crystal & space group & system & functional & formation energy [eV] \\
\hline
CdZnGe$_{2}$O$_{6}$ & R3 & neutral cadmium on the zinc site (Cd$_\text{Zn}$), 40-atom host supercell, chemical potentials taken from the elemental phases & PBE & 0.65 \\
InGa7N8 & P3m1 & neutral In-on-Ga antisite (site 7 of 7), 48-atom cell, from the pure elements & MACE-MPA-0 (machine-learned potential) & 1.28 \\
TaNbC$_{2}$ & P$\bar{6}$m2 & neutral niobium monovacancy (V$_\text{Nb}$), 36-atom host supercell, chemical potentials taken from the elemental phases & PET-OMAD-S (machine-learned potential) & 4.95 \\
In2SbAs & P-4m2 & neutral In vacancy, 32-atom cell, from the pure elements & PET-OMAD-S (machine-learned potential) & 2.29 \\